First-principles data

GGA-PBE run on cubic NiSi₂ (space group Fm3̄m, #225), (111)-oriented surface, 6.3 Å film finished: surface energy σ = 1.04 J m-2